First-principles data

a-InGaZnO4 obtained at a quenching rate of 3 K ps⁻¹, Ga atom (bonded to 4 O; 3.49 Å from the defect) at interstitial H (charge -1; as a hydroxyl; nearest metals In at 2.5 Å, Zn at 2.6 Å, In at 2.6 Å, Ga at 2.8 Å and Zn at 2.8 Å) | r2SCAN (remark: not checked against measurements; a learned potential made the glass; it may ionize in a larger cell; metals trap two of the electrons, and in HSE06 such forms are almost never as stable as charge +1; without the cell's charged background, about 0.2 eV higher per unit of positive charge; with the core hole its sign may differ) | initial-state ΔBE(Ga 1s) vs. the Ga mean in the defect-free film -0.18 eV | Ga 1s BE shift (initial state only, same atom, defective minus pristine) -0.09 eV
low quartz (SiO2), substitutional Ge on the Si site, charge state -1, total spin 1/2, approximate point group C1 | r2SCAN on HSE06 geometries (remark: a lower, rearranged state exists) | net unpaired spin on all germanium atoms combined 0.45 electrons | net unpaired spin on all oxygen atoms combined 0.54 electrons | net unpaired spin on all silicon atoms combined 0.02 electrons
bare Ru(0001), reaction [C4H9N]H* + Hf(NMe2)4 → [C4H9N]Hf(NMe2)3* + HNMe2 (Hf(NMe2)4 = tetrakis(dimethylamido)hafnium) at a full inhibitor layer of butylamine (bound by BuNH2 → C4H10N* + ½ H2; 2.5 per nm²), 1.57 nm² cell | r2SCAN+rVV10 (remark: an unconfirmed saddle) | shorter forming-or-breaking H-N distance at the TS 1.30 Å | longer reacting H–N bond distance at the saddle point 1.31 Å | shorter forming-or-breaking Hf-N distance at the TS 2.27 Å | longer reacting Hf–N bond distance at the saddle point 2.30 Å
diamond cubic Si [Fd-3m], Al–vacancy pair, total magnetization (μB): 1 for q = 0, 2 for q = -1 | DD-r2SCAN (remark: the spin is unsure; such values missed their lab check) | relaxation energy in charge state 0, from the equilibrium geometry of charge state -1 0.03 eV | HR factor, q = 0, starting at the q = -1 geometry 2.2 | ħΩ (charge 0, 0/-1 configuration coordinate) 14 meV | relaxation energy in charge state -1, from the equilibrium geometry of charge state 0 0.05 eV | HR factor, q = -1, starting at the q = 0 geometry 2.8 | ħΩ (charge -1, 0/-1 configuration coordinate) 17 meV